Calculated properties

Calculations on the (10-11) surface of Sc3In3Te4I4 (R3m) with r²SCAN+rVV10 yield an E_surf of 0.30 J/m2.